First-principles data

With HISS, we obtain for a Si dangling bond (backed by three C) with B in place of the Si near the interface of nitrided SiO2 on the polar faces of 4H-SiC (0.7 Å from interface 1 into the 4H-SiC, Si-face (0001) 4H-SiC in contact with nitrided SiO<sub>2</sub>) (remark: one site in one model; one charge is only metastable; the same calculation in HSE06 missed its lab check) an ε(0/-1) − E<sub>VBM</sub>, 4H-SiC of 3.71 eV and an ε(-1/-2) − E<sub>VBM</sub>, 4H-SiC of 4.35 eV.